DFT results

With r2SCAN+SOC, we obtain for conduction-band electrons in WMo$_3$Se$_4$S$_4$ (P3m1) (remark: The undoped crystal's own electrons and holes change the coefficient by 10 μV/K or more up to 10¹⁸ per cm³ at 600 K and up to 10¹⁹ at 900 K, and the second set's often at heavier doping and lower temperature too. Those values hang on the gap, and on giving electrons and holes the same relaxation time. r2SCAN usually makes a gap too narrow. HSE06 gives these bands a gap of 0.90 eV) a thermopower at 900 K for a doping level of 1e+18 cm⁻³ of -144 μV K⁻¹, a thermopower at 900 K for a doping level of 1e+19 cm⁻³ of -340 μV K⁻¹, a thermopower at 900 K for a doping level of 1e+20 cm⁻³ of -196 μV K⁻¹ and a thermopower at 900 K for a doping level of 1e+21 cm⁻³ of -91 μV K⁻¹. With HSE06+SOC, we obtain for positive charge carriers (holes) in Mg$_2$TaN$_3$ (Cmc2$_1$) a thermopower at 900 K for a doping level of 1e+18 cm⁻³ of 817 μV K⁻¹, a thermopower at 900 K for a doping level of 1e+19 cm⁻³ of 619 μV K⁻¹, a thermopower at 900 K for a doping level of 1e+20 cm⁻³ of 421 μV K⁻¹ and a thermopower at 900 K for a doping level of 1e+21 cm⁻³ of 227 μV K⁻¹. Calculations on holes in Ca5SeS4 (C2/m) with HSE06+SOC yield a thermopower at 900 K for a doping level of 1e+18 cm⁻³ of 665 μV K⁻¹, a thermopower at 900 K for a doping level of 1e+19 cm⁻³ of 468 μV K⁻¹, a thermopower at 900 K for a doping level of 1e+20 cm⁻³ of 278 μV K⁻¹ and a thermopower at 900 K for a doping level of 1e+21 cm⁻³ of 122 μV K⁻¹. With r2SCAN+SOC, we obtain for conduction-band electrons in Ba$_3$CaGe$_2$O$_8$ (P$\bar{3}$m1) a thermopower at 900 K for a doping level of 1e+18 cm⁻³ of -526 μV K⁻¹, a thermopower at 900 K for a doping level of 1e+19 cm⁻³ of -330 μV K⁻¹ and a thermopower at 900 K for a doping level of 1e+20 cm⁻³ of -150 μV K⁻¹.